Calculated properties

Within RPBE//r²SCAN+rVV10, the reaction SnCl4(g) → SnCl3* + Cl* (dissociative adsorption; SnCl3 goes to the Sn atom and Cl to the Ge atom) at neighbouring atoms of two dimers in one row (bare Ge and bare Sn) on otherwise H-covered Ge(001) with a (2×1) reconstruction (2.56 nm² surface cell) (remark: not checked against measurements) is found to have an energy change on going from the separated reactants to the product of -1.39 eV. a Ge dangling bond (backed by three Ge) with added F near the interface of GeO2 on Ge(001) (model 2) (d_int = 2.3 Å (in Ge, from interface #1)) was studied in HSE (remark: one site in one model), where its spin-only total magnetic moment of the supercell, charge state 0 equals 0.00 μ_B, its nearest-neighbor distance of the F atom, to Ge, charge state 0 equals 1.770 angstrom and its IAO atomic charge of F for the defect in charge state 0 equals -0.53 e. An N atom (bonded to 4 Ti at 1.85 to 2.42 Å; 2.2 Å from the defect's centre; 0.4 Å into the electrode from the electrode's outer plane that the polarization points towards) at interstitial O (2.6 Å into the electrode from the electrode's outer plane that the polarization points towards) in a stack of orthorhombic Hf0.5Zr0.5O2 slab between the (111) surfaces of two TiN electrodes was studied in r²SCAN ΔSCF (remark: atoms' shifts narrowly missed their lab check; one small model of the interface; a lower structure may be missing; the stack's own moments are left out), where its N 1s core-level shift relative to the same atom in the defect-free structure equals -1.15 eV. Within TASK on r²SCAN+rVV10 geometries, F-substituted 2H-WS2 (P63/mmc, 6.25% of the S sublattice, 2.3×10²¹ dopants/cm³) (bulk, supercell with neutral dopants, fixed undoped r2SCAN+rVV10 lattice, Wyckoff site symmetry m, spin-orbit coupling omitted) (remark: not checked against measurements; another form is close in energy, and other methods may prefer it) is found to have a calculated average energy above Ev of the dopant-induced gap band in the majority-spin channel of 0.24 eV, a calculated low-energy edge of the spin-majority impurity band (IB) in the forbidden gap, measured from the VB top of 0.08 eV, a calculated majority-spin in-gap impurity band maximum above the valence band edge of 0.36 eV, an in-gap impurity band filling (majority spin) of 100 %, a percentage fluorine character of the dopant-induced in-gap band in the majority spin channel of 7 % and an in-gap IB weight on the NN atoms of F (majority spin, ↑) of 74 %. Zn replacing Al near the interface of an amorphous Al2O3 layer on amorphous InGa3Zn2O8 (0.2 Å from interface 2 in a-Al2O3, coordinated by 4 O) was studied in HSE (remark: one site in one model; involves a charge at which the stack's own anions bond to each other; this method missed its lab check; includes rebonding), where its mass-weighted atomic displacement on charge capture or emission, ΔQ (+1/-1) equals 9.7 amu^½ Å. the reaction in which H2O2 oxidises the Ge–Ge bond of the germanium model fragment GeH2(GeH3)-GeH3 in an aqueous medium (1 mol/L etchant, direct one-step oxidation, no extra explicit H2O) was studied in r²SCAN-D4/SMD//B3LYP-D4 (remark: this method missed its lab check; the change with temperature is unreliable; a closed shell was kept, though an open one is lower; B3LYP-D4 and ωB97M-V disagree, so the saddle may be misplaced; ωB97M-V's barriers for Ge and SiGe are far above those from measured etch rates), where its log10(k_Eyring/s⁻¹) per bond at 80 °C with 1 mol/L etchant equals -5.0. Within HSE06//r²SCAN+rVV10, the reaction S(g) → S(surface) on S-covered Ge(100) at 12.5 S atoms/nm², starting from the clean p(2×2) buckled-dimer surface (1.28 nm² surface cell) (remark: r2SCAN+rVV10 missed its lab check on metals; a rebuilt layer, which a real surface needn't reach) is found to have an integral reaction energy at this coverage, averaged from zero coverage of -3.76 eV. HCHO adsorbed on Rh(111) precovered with 2.5 Me-amd per nm² (1.57 nm² cell, Me-amd: N,N'-dimethylacetamidinate) was studied in rev-vdW-DF2 (remark: this method missed its lab check on clean surfaces), where its adsorbate binding energy (negative = attractive) equals -1.21 eV. the reaction AlHBr* → AlH* + Br* on Al-terminated D023-ZrAl3(110) was studied in r²SCAN+rVV10//rev-vdW-DF2 (remark: the same calculation in rev-vdW-DF2 missed its lab check), where its intrinsic activation energy of the surface step, from the adsorbed reactant equals 0.20 eV. Within rev-vdW-DF2, the reaction 1/14 Mo5Si3(s) + SiH2Cl2(g) → 5/14 MoSi2(s) + 1/2 SiCl4(g) + H2(g) (remark: not checked against measurements) is found to have an electronic energy change of the reaction, ΔE of -0.37 eV, a ΔG at 200 °C with each gas at 1 bar of -0.54 eV, a ΔG at 300 °C with each gas at 1 bar of -0.57 eV and a ΔG at 400 °C with each gas at 1 bar of -0.60 eV. The band of the Hf-O stretch of OH bonded to two Hf (one mode per cell) at the reacting site before the step O-H* + O-MoO2Cl* → (O)2MoO2* + HCl (earlier: MoO2Cl2 binds at O-H and loses Cl as HCl) on hydroxylated (-111) surface of monoclinic HfO2 with 2.3 terminal OH/nm² and 2.3 bridging OH/nm² (cell area 1.3 nm²) was studied in r²SCAN+rVV10 (remark: not checked against measurements; other bonds also changed, which the equation doesn't show; less sure, as it couples to atoms that were held), where its out-of-plane IR intensity per cell equals 31 km/mol. a normal Hf-O bond near the interface of a-HfO2 on a MoS2 monolayer (2.1 Å into the amorphous HfO2 from interface 1, total charge 0, reaction: Hf-O + HF → Hf-F + H-O) was studied in HISS (remark: one path at one site in one model; the start was held apart, and is no minimum; not checked against measurements), where its reaction energy (negative = exothermic) equals -1.41 eV. gaseous Ru(CO)(PH3) (name: carbonyl(phosphine)ruthenium) was studied in G0W0@ωB97X-D3(BJ)//ωB97X-D3(BJ) (remark: not checked against measurements; a ground state's spin is unsure), where its IE of occupied level 7, numbered from the top with degenerate levels merged equals 11.5 eV, its IE of occupied level 8, numbered from the top with degenerate levels merged equals 14.4 eV, its IE of occupied level 9, numbered from the top with degenerate levels merged equals 14.4 eV, its IE of occupied level 10, numbered from the top with degenerate levels merged equals 14.6 eV, its IE of occupied level 11, numbered from the top with degenerate levels merged equals 14.7 eV and its IE of occupied level 12, numbered from the top with degenerate levels merged equals 17.9 eV. the reaction Pt(CH3)3(Cp)* → Pt(CH3)3* + (Cp)* on Pt(111) was studied in RPBE//rev-vdW-DF2 (remark: only an estimate, as no saddle converged), where its ETS − E(gas-phase reactant) equals 1.17 eV. The etch step (*N)3Si(NH2) + HF(g) + NH3(g) → (*N)2SiF(NH2) + *NH + NH3(g) (HF breaking the Si-N back bond, with NH3 as the proton's relay) on β-Si3N4(10-10) with NH2 and NH coverages of 4.5 and 4.5 nm⁻² (1.32 nm² surface cell) was studied in r²SCAN+rVV10, where its position of the slab's highest filled level prior to reaction, with the vacuum level set to zero equals -4.84 eV, its vacuum-aligned LUMO level of the starting slab equals -0.72 eV, its E_HOMO − E_vac of the slab (after the step, any gaseous product desorbed) equals -5.01 eV and its lowest unoccupied orbital energy ε_LUMO of the slab relative to E_vac (post-step, any volatile product removed) equals -0.78 eV. Within harmonic transition-state theory on rev-vdW-DF2, N2H4(ads) → NH2NH(ads) + H(ads) on Mo(110) at a CO precoverage of 12.5 nm⁻² (surface cell area 1.12 nm²) (remark: this method missed its lab check on clean surfaces' barriers) is found to have a decadic logarithm of the forward rate coefficient in s⁻¹ at 200 °C of 1.3, a decadic logarithm of the forward rate coefficient in s⁻¹ at 300 °C of 3.4, a decadic logarithm of the forward rate coefficient in s⁻¹ at 400 °C of 4.9 and a 300 °C reverse rate constant per site at unit coverages, log10(k/s⁻¹) of -3.4.